Calculated properties

With DFT (PBEsol), we obtain for MnSrGe (1 0 0) in P4/nmm (4.0 Å film) an average distance from each atom to its closest neighbor of 2.597 Å, an extent of the slab's atomic coordinates along the surface normal of 2.397 Å and a minimum interatomic distance of 2.378 Å.
Calculations on the (110) surface of FePt4Pd4 in I4/mmm (11.6 Å film) with r2SCAN meta-GGA yield an average distance from each atom to its closest neighbor of 2.685 Å, an extent of the slab's atomic coordinates along the surface normal of 9.660 Å and a minimum interatomic distance of 2.659 Å.
With r2SCAN meta-GGA, we obtain for InNb₃ (1 1 0) in P4/mmm (12.0 Å film) an average distance from each atom to its closest neighbor of 2.800 Å, an extent of the slab's atomic coordinates along the surface normal of 10.38 Å and a minimum interatomic distance of 2.712 Å.
With DFT (PBEsol), we obtain for ZnCd₃S₃Te (112̄0) in R3m (8.3 Å film) an average distance from each atom to its closest neighbor of 2.410 Å, an extent of the slab's atomic coordinates along the surface normal of 8.344 Å and a minimum interatomic distance of 2.250 Å.
Calculations on In₂IrBa (112̄0) in R3m (7.0 Å film) with r2SCAN meta-GGA yield an average distance from each atom to its closest neighbor of 2.791 Å, an extent of the slab's atomic coordinates along the surface normal of 5.814 Å and a minimum interatomic distance of 2.638 Å.
Calculations on a (110) surface slab of AlMn₂Mo (about 8 Å thick, with Ga for the outermost Al) with DFT (PBEsol) yield an average distance from each atom to its closest neighbor of 2.473 Å, a thickness d from the bottommost to the topmost atom of 6.780 Å and a shortest interatomic distance between a substituted site and the remainder of the film of 2.562 Å.
With r2SCAN meta-GGA, we obtain for SnPo (1 1 0) in F4̄3m (12.7 Å film) an average distance from each atom to its closest neighbor of 3.061 Å, an extent of the slab's atomic coordinates along the surface normal of 9.385 Å and a minimum interatomic distance of 3.018 Å.
Calculations on TlFr₄Br₅ (1 0 0) in I4 (11.3 Å film) with r2SCAN meta-GGA yield an average distance from each atom to its closest neighbor of 3.409 Å, an extent of the slab's atomic coordinates along the surface normal of 10.42 Å and a minimum interatomic distance of 3.008 Å.
Calculations on Cu₂AgMg₃ (1 1 0) in P4/mmm (6.6 Å film) with r2SCAN meta-GGA yield an average distance from each atom to its closest neighbor of 2.673 Å, an extent of the slab's atomic coordinates along the surface normal of 4.554 Å and a minimum interatomic distance of 2.544 Å.
Calculations on InCo₂Y (0 0 1) in Pmma (14.1 Å film) with DFT (PBEsol) yield an average distance from each atom to its closest neighbor of 2.521 Å, an extent of the slab's atomic coordinates along the surface normal of 11.90 Å and a minimum interatomic distance of 2.397 Å.
With r2SCAN meta-GGA, we obtain for Pd₈Si₂P (1 1 0) in C2/m (3.9 Å film) an average distance from each atom to its closest neighbor of 2.324 Å, an extent of the slab's atomic coordinates along the surface normal of 3.211 Å and a minimum interatomic distance of 2.296 Å.
Calculations on the (100) surface of YCo2Si2 in I4/mmm (7.7 Å film) with r2SCAN meta-GGA yield an average distance from each atom to its closest neighbor of 2.360 Å, an extent of the slab's atomic coordinates along the surface normal of 6.032 Å and a minimum interatomic distance of 2.194 Å.